Formula	System	Method	Remark	Binding energy (positive if bound) relative to interstitial H 1.8 Å into the amorphous Si3N4 (Fermi level at the CBM of GaN) [eV]
Si DB (N_3 back-bonds) with added H, Si3N4 on polar GaN, near-interface	Si3N4/GaN interface #2 (N-polar, (000-1)), 1.0 Å on the amorphous Si3N4 side	DFT (r2SCAN)	one site in one model; a lower structure may be missing; not checked against measurements	1.10